r2SCAN+rVV10//rev-vdW-DF2 run on the reaction Ru(cymene)(tmm)* → Ru(cymene)* + tmm* on Ru(0001) precovered with 10.1 H per nm², 1.59 nm² cell, cymene: p-cymene, tmm: trimethylenemethane (remark: the same calculation in rev-vdW-DF2 missed its lab check on clean surfaces' barriers; the search may have missed a lower arrangement of the layer; the path may rise further; only an estimate, as no saddle converged) finished: activation barrier relative to the adsorbed reactant = 0.25 eV
optB88-vdW//rev-vdW-DF2 run on HCHO* → HCO* + H* on Rh(111) already carrying 9.9 × 10¹⁴ CO/cm², 1.01 nm² surface supercell (remark: the same calculation in rev-vdW-DF2 missed its lab check on clean surfaces' barriers; the barrier may be too high, as the path starts above the reactants' lowest state) finished: activation barrier relative to the adsorbed reactant = 0.69 eV, activation barrier for the back reaction starting from separately adsorbed products = 0.84 eV, E_TS(covered) − E_TS(clean), both relative to the gas phase = 0.73 eV
rev-vdW-DF2 run on H2O* → OH* + H* on Mo(321) already carrying 3.0 × 10¹⁴ (CH3)3CN/cm², 1.67 nm² surface supercell (remark: this method missed its lab check on clean surfaces' barriers; the layer rearranges into a lower form than its reference; the layer has a lower arrangement that the search missed; counts from the reactant's rearranged layer; the top may be too high, as its layer is in a higher form than the reactant's; the search may have missed a lower arrangement of the layer) finished: activation barrier relative to the adsorbed reactant = 0.37 eV